{"compound": "AgZn3", "space_group": "Cmmm", "system": "using the Cd3Ag cell parameters", "method": "r²SCAN+SOC", "theoretical energy band gap [eV]": 0.00, "observed": "unstrained Ag0.25Zn0.75 (alloy, P63/mmc): band gap 0 eV (a metal, no gap)"}
{"compound": "GaAl5P5As", "space_group": "Cm", "method": "HSE06", "theoretical lowest direct bandgap [eV]": 2.526}